With GGA-PBEsol, we obtain for Sn4Pt3RhLa2 (P-4m2, tetragonal) (pressurized to 4 GPa) a density of states within about 0.2 eV of the Fermi energy of 0.635 states/eV per atom.